With r2SCAN, we obtain for monoclinic BaSr₂OsO₈ in P2/m a mean Bader charge on barium atoms of 1.63 e, a mean Bader charge on strontium atoms of 1.64 e, a mean Bader charge on osmium atoms of 2.90 e and a mean Bader charge on oxygen atoms of -0.98 e.
Calculations on BaLa2Mg2In2 in R-3m with r2SCAN yield a mean Bader charge on barium atoms of 1.24 e, a mean Bader charge on lanthanum atoms of 0.86 e, a mean Bader charge on magnesium atoms of 1.09 e and a mean Bader charge on indium atoms of -2.57 e.
Calculations on tetragonal PaCrF₆ in I4/mmm with r2SCAN+U yield a mean Bader charge on chromium atoms of 1.68 e, a mean Bader charge on protactinium atoms of 2.91 e and a mean Bader charge on fluorine atoms of -0.77 e.
Calculations on tetragonal TcRb₃H₈ in I4̄2m with r2SCAN yield a mean Bader charge on rubidium atoms of 0.81 e, a mean Bader charge on technetium atoms of 0.86 e and a mean Bader charge on hydrogen atoms of -0.41 e.